Simulation summary

[HSE06 on r²SCAN geometries] low-density a-InGaZnO4 (ρ = 5.24 g/cm³), Ga atom (bonded to 4 O at 1.85 to 1.88 Å), defect-free quenched configuration #8 (remark: such values missed their lab check; a learned potential made the glass): ⁷¹Ga quadrupole coupling constant (C_Q) = -7.3 MHz